Computed values

At the r2SCAN molecular dynamics level, the recoil ejection of H from the surface of α-cristobalite SiO2(101) with 2.4 OSiMe3 and 2.4 OH per nm² (kick along the outward normal to the H atom, which has 1 H-C bond to the surface and is outermost, 1.63 nm² cell at 0 K, one trajectory after a recoil of 5.152 eV) shows a hydrogen height increase Δh at 1.83 fs of 0.53 Å, a hydrogen height increase Δh at 4.37 fs of 1.05 Å, a hydrogen height increase Δh at 8.33 fs of 1.55 Å, a hydrogen height increase Δh at 13.99 fs of 2.04 Å and a hydrogen height increase Δh at 20.91 fs of 2.53 Å. At the r2SCAN molecular dynamics level, the recoil ejection of H from the surface of rearranged form of amorphous Si3N4 with F and NH (kick along the outward normal to the H atom, which has 1 H-N bond to the surface and is outermost, 1.16 nm² cell at 0 K, one trajectory after a recoil of 5.804 eV) (remark: a learned potential made the glass) shows a hydrogen height increase Δh at 1.71 fs of 0.53 Å, a hydrogen height increase Δh at 4 fs of 1.03 Å, a hydrogen height increase Δh at 9.06 fs of 1.55 Å, a hydrogen height increase Δh at 15.49 fs of 2.01 Å and a hydrogen height increase Δh at 22.61 fs of 2.54 Å.